DFT results

We ran DFT (PBEsol) on BaSnBi2(1 1 0) (No. 63) (9.0 Å film) and found that its E_surf is 0.53 J/m^2.
When the (11-20) surface of Sr6Rh2Ag (P-31m) (11.0 Å film) is calculated with DFT (r2SCAN), the electronic DOS in a window of about ±0.2 eV centered on the Fermi energy is 0.694 states/eV per atom.
We ran HISS on B4PAsSb2(11-20) (No. 160) (8.7 Å film) and found that its calculated smallest direct gap is 1.559 eV.
We ran hybrid DFT (HSE06) on La5PtZn4(1 1 0) (No. 123) (10.5 Å film) and found that its calculated E_gap is 0.00 eV.
We ran DFT (r2SCAN) on the (100) surface of Pd2PtSn2 (Cmc21) (4.3 Å film) and found that its E_surf is 1.11 J/m^2.
We ran DFT (PBEsol) on the (11-20) surface of LaRuSbO6 (P312) (5.3 Å film) and found that its magnetic moment is 0.05 μB/atom.
We ran DFT (r2SCAN) on a neutral Al vacancy (site 1 of 2) in V12MnAl3 (Pmmm) (32-atom cell) and found that its electronic DOS in a window of about ±0.4 eV centered on the Fermi energy is 1.133 states/eV per atom.
When the (11-20) surface of ZrCrAlC (P-6m2) (7.7 Å film) is calculated with BEEF-vdW (remark: doubtful), the work function is 3.47 eV.
When the (110) surface of CaBi (P4/mmm) (10.5 Å film) is calculated with DFT (r2SCAN), the E_surf is 0.43 J/m^2.
When a neutral vacancy on the hafnium sublattice (V_Hf) in HfZrTiPd2Ni2As4 (No. 6) (44-atom cell) is calculated with DFT (r2SCAN), the mean outward NN displacement Δr around the defect is -0.014 angstrom and the displacement d_max of the most displaced host atom is 0.116 angstrom.
We ran PET-OMat-S (machine-learned potential) on ZrMoCr2C2 (No. 99) and found that its K_0 is 226 GPa.
We ran DFT (LDA) on P substituting for S (site 1 of 6) in HfZrTiS6 (P3m1) (1 in 24) (remark: doubtful) and found that its total spin magnetic moment of the cell is 0.010 μB and its largest atomic spin magnetic moment is 0.001 μB.
We ran DFT (PBEsol) on Nb5Mo3(1 1 0) (No. 123) (6.8 Å film) (remark: doubtful) and found that its electronic DOS in a window of about ±0.2 eV centered on the Fermi energy is 1.002 states/eV per atom.
We ran DFT (r2SCAN) on Bi substituting for Se (site 1 of 3) in Hf2Ti2S5Se3 (Pm) (1 in 6) and found that its calculated ε(lowest unoccupied) − ε(highest occupied) is 0.000 eV.
We ran HSEsol on the (001) surface of Cr4SnS8 (F-43m) (5.0 Å film) and found that its magnetic moment is 0.92 μB/atom.
When a chlorine substitutional on phosphorus (Cl_P) in MgPt5P (No. 123) (1 in 4) is calculated with DFT (PBEsol), the ΔE_sub is 4.58 eV.